When Sr7In3O2(010) surface (Cmmm) (Sr termination above In) is calculated with r²SCAN, the workfunction is 2.48 eV. We ran r²SCAN on the (001) surface of LaPd4In2 (I4/mmm) (ending in 2 In over LaPd4) and found that its workfunction is 4.18 eV. We ran r²SCAN on the (100) surface of Co2HfGa (Fm-3m) (ending in 2 Co over HfGa) and found that its workfunction is 4.30 eV. We ran r²SCAN on ordered CuGa0.5Al1.5(100) surface (P-4m2) (CuGaAl termination above CuAl2) and found that its workfunction is 4.63 eV. When the (010) surface of AgCuNi2F8 (Cmmm) (ending in F over F and AgCuNi2F4) is calculated with r²SCAN, the workfunction is 7.47 eV. When PrRu2P2(001) surface (I4/mmm) (a half layer of Pr termination above P) is calculated with r²SCAN, the workfunction is 2.21 eV. We ran r²SCAN+rVV10 on Bi2Ge3Te6(01-15) surface (R3m) (a half layer of Ge termination above Te, Te, Bi and Ge) and found that its workfunction is 4.62 eV. We ran r²SCAN on Mg9InBi2(001) surface (P4/mmm) (2 Mg termination above MgIn) and found that its workfunction is 3.78 eV.